{"formula": "Mg3PtGa3Ge2", "sg": "P-62m", "case": "(10-10) surface, 17.5 Å film", "xc": "DFT-r2SCAN", "γ_surf [J/m²]": 0.82}
{"formula": "(101)-oriented CuFe4Hf5 surface", "sg": "P4/mmm", "case": "6.1 Å thick film", "xc": "DFT-PBEsol", "γ_surf [J/m²]": 2.76}